WBeB4 (P6/mmm, #191) by r2SCAN -> density 8.13 g/cm³, energy above competing phases 213 meV/atom, cohesive energy 6.12 eV/atom, states at Fermi level 0.11 per eV per atom